Simulation summary

Crystal & Symmetry & Case & Functional & Remark & E_vac − E_CBM [eV] & measured \\
\hline
CGeSn2 (11-20) surface & #160 & 3.9 Å thin film & DFT (LDA) & - & 4.29 & - \\
N2OSi2 (010) surface & #36 & 11.1 Å thin film & DFT-PBE & - & 3.48 & - \\
Al3As5Ga2 (11-20) surface & #160 & 4.1 Å thin film & DFT-PBE & - & 3.66 & - \\
B2NP (11-20) surface & #156 & 5.8 Å thin film & DFT (LDA) & - & 4.69 & - \\
BiNbO8Si2 (100) surface & #119 & 3.4 Å thin film & DFT-PBEsol & - & 5.29 & - \\
AsGaInSb (11-20) surface & #160 & 4.3 Å thin film & DFT-PBEsol & - & 3.77 & - \\
GaS & - & neutral S vacancy (V_{S}) in a sheet, periodic cell with 36 atoms & DFT-PBE & - & 4.77 & - \\
Cd2MgS2Se (11-20) surface & #156 & 8.4 Å thin film & PBEsol+D3 & - & 3.97 & - \\
SnSiO4 & P21212 & (010) surface, 4.9 Å film & WC & - & 4.94 & - \\
In3SSe2 & - & ultrathin sheet & DFT-PBEsol & doubtful & 4.61 & - \\
K3Na2Cl5 & Immm & (010) surface, 6.1 Å film & DFT (LDA) & - & 1.74 & - \\
As2GaIn2N (100) surface & #44 & 3.8 Å thin film & DFT-PBEsol & - & 3.86 & - \\
vacancy-ordered double perovskite Cl6Cs2Te (111) surface & - & 12.5 Å thin film & DFT-r2SCAN & - & 3.26 & - \\
Sb2Se3 & #62 & ultrathin sheet, 1L nanosheet & r2SCAN+D3(BJ) & - & 4.29 & Sb2Se3 (Pnma): electron affinity 4.15 eV \\
PbSnO2 & P4/nmm & sheet, 2 layers & rev-vdW-DF2 & - & 3.73 & - \\
Mg3P2 (11-20) surface & #164 & 12.4 Å thin film & HSE06@PBE & - & 3.06 & - \\
AlLiS2 (11-20) surface & #156 & 7.5 Å thin film & HSE06@PBE & - & 3.07 & - \\
HfO6Sr2Ti (100) surface & #87 & 11.2 Å thin film & DFT-PBEsol & - & 3.24 & - \\
CsO2Sb (001) surface & #15 & 7.1 Å thin film & LAK & - & 1.69 & - \\
SnO2 & P3221 & (0001) surface, 8.3 Å film & DFT (LDA) & - & 5.83 & SnO2 (P42/mnm): electron affinity 4.5 eV \\
half-Heusler HfNiSi (110) surface & - & 8.1 Å thin film & rev-vdW-DF2 & - & 4.10 & - \\
Sb4Se3Te3 & Cm & sheet, 1 layer & DFT (LDA) & doubtful & 4.84 & - \\
AlCl3 & - & ultrathin sheet & DFT-r2SCAN & - & 2.11 & - \\
MoO6TiZn (010) surface & #8 & 7.3 Å thin film & DFT-PBE & - & 4.32 & - \\